Computed values

Crystal; System; Theory; Remark; Bader charge of the attacked Sc [e]; Bader charge of the leaving O [e]; Bader charge of the molecule's O [e]; Bader charge of the transferred H [e]
a-Sc2O3; reaction Sc-O + H2O → Sc-OH + H-O of one molecule with one Sc-O bond, at one 2.02 Å bond picked for a low transition state, with the attacked Sc bonded to 6 O, and the leaving O to 3 Sc at angles of 98° and 123° to the bond, with the molecule beside it, before it reacts; r²SCAN+rVV10; "a learned potential made the glass; other bonds change too"; 2.07; -1.33; -1.32; 0.62